Computed values

| formula | space group | system | functional | result |
|---|---|---|---|---|
| Ru3CoNi2Al6 | Amm2 | neutral Al vacancy (next to 6 Al, 2 Co, 4 Ni and 2 Ru), 24-atom cell | HSE06 | density of states N(E) averaged over approximately E_F ± 0.4 eV 0.375 states/eV per atom |
| hexagonal Mg2Ni3In3 intermetallic | P6_3/mcm, hexagonal | Si_In center, 1 of 12 replaced | HSE06 | density of states N(E) averaged over approximately E_F ± 0.4 eV 0.270 states/eV per atom |
| TaIr3 | R-3m | - | r²SCAN+SOC | density of states N(E) averaged over approximately E_F ± 0.4 eV 0.374 states/eV per atom |
| tetragonal Pd9Ag2Sn intermetallic | P4/mmm, tetragonal | neutral He_i center, 24-site supercell | r²SCAN+SOC | density of states N(E) averaged over approximately E_F ± 0.4 eV 0.770 states/eV per atom |
| trigonal Ba3FeSn2O9 (barium iron tin oxide) | P-3m1, trigonal | - | r2SCAN | density of states N(E) averaged over approximately E_F ± 0.4 eV 0.103 states/eV per atom; degree of spin polarisation around E_F 91.77 %; largest single-site spin moment (m_max) 3.461 μ_B |
| orthorhombic MgCu2O3 (magnesium copper oxide) | Pmmn, orthorhombic | Bi_Cu center, 12.5% Bi substitution | r²SCAN+D3(BJ)+SOC | density of states N(E) averaged over approximately E_F ± 0.4 eV 0.371 states/eV per atom |
| monoclinic InAu2Bi intermetallic | Pm, monoclinic | neutral V_In center, 24-site supercell | HSE06 | density of states N(E) averaged over approximately E_F ± 0.4 eV 0.361 states/eV per atom |
| orthorhombic AuAg4In7 intermetallic | Amm2, orthorhombic | neutral Au_i center, 24-site supercell | PBEsol | density of states N(E) averaged over approximately E_F ± 0.4 eV 0.347 states/eV per atom |
| monoclinic Hf2TiNi2 intermetallic | C2/m, monoclinic | Al_Ni center, 1 of 14 replaced | PBEsol | density of states N(E) averaged over approximately E_F ± 0.4 eV 1.058 states/eV per atom |
| PdAuAgIn | I-4m2 | - | vdW-DF3-opt2 | density of states N(E) averaged over approximately E_F ± 0.4 eV 0.361 states/eV per atom |
| rock-salt zirconium carbide | - | Pb_Zr center, 1 of 16 replaced | PBEsol | density of states N(E) averaged over approximately E_F ± 0.4 eV 0.224 states/eV per atom |
| tetragonal Ba2ZnIn3Ga4 intermetallic | P-4m2, tetragonal | neutral V_In center (4-fold site), 30-site supercell | r2SCAN | density of states N(E) averaged over approximately E_F ± 0.4 eV 0.351 states/eV per atom |
| tetragonal La2Pd3AuGa4 intermetallic | P-4m2, tetragonal | - | PBEsol | density of states N(E) averaged over approximately E_F ± 0.4 eV 0.656 states/eV per atom |
| orthorhombic YIrZn intermetallic | Cmcm, orthorhombic | Pt_Ir center, 1 of 12 replaced | r2SCAN | density of states N(E) averaged over approximately E_F ± 0.4 eV 0.452 states/eV per atom |
| trigonal RuRh7Pt4 intermetallic | P-3m1, trigonal | Au_Rh center (site 4 of 4), 3.57% Au substitution | HISS | density of states N(E) averaged over approximately E_F ± 0.4 eV 0.890 states/eV per atom |
| triclinic La6Bi2AsTe3 | P-1, triclinic | Ge_Bi center, 1 of 6 replaced | r2SCAN | density of states N(E) averaged over approximately E_F ± 0.4 eV 0.423 states/eV per atom |
| monoclinic ordered LaRuIrAs0.5P1.5 | C2, monoclinic | - | HSE06 | density of states N(E) averaged over approximately E_F ± 0.4 eV 0.326 states/eV per atom; mixing energy relative to LaRuIrAs2 and LaRuIrP2 in the I-4m2 structure -1.824 meV per atom |
| tetragonal BaPd4SnP2 (barium palladium tin phosphide) | P4/mmm, tetragonal | neutral V_Ba center, 32-site supercell | r2SCAN | density of states N(E) averaged over approximately E_F ± 0.4 eV 0.554 states/eV per atom |
| Zr3Ta5C8 | C2/m | neutral C vacancy (site 3 of 4), 48-atom cell | PBEsol | density of states N(E) averaged over approximately E_F ± 0.4 eV 0.252 states/eV per atom |
| tetragonal CuAuSn intermetallic | I4/mmm, tetragonal | - | PBEsol | density of states N(E) averaged over approximately E_F ± 0.4 eV 0.297 states/eV per atom |
| tetragonal LaN2 (lanthanum nitride) | I4/mmm, tetragonal | neutral La_i center, 24-site supercell | LDA | density of states N(E) averaged over approximately E_F ± 0.4 eV 0.476 states/eV per atom |
| orthorhombic PbAgBi intermetallic | Cmc2_1, orthorhombic | - | HSE06 | density of states N(E) averaged over approximately E_F ± 0.4 eV 0.262 states/eV per atom |
| SnSi3 | P3m1 | Al substituting for Sn (site 2 of 2), 1 in 8 | r2SCAN | density of states N(E) averaged over approximately E_F ± 0.4 eV 0.092 states/eV per atom |
| RhNiCu2Al4 | C2 | - | r²SCAN+rVV10 | density of states N(E) averaged over approximately E_F ± 0.4 eV 0.302 states/eV per atom |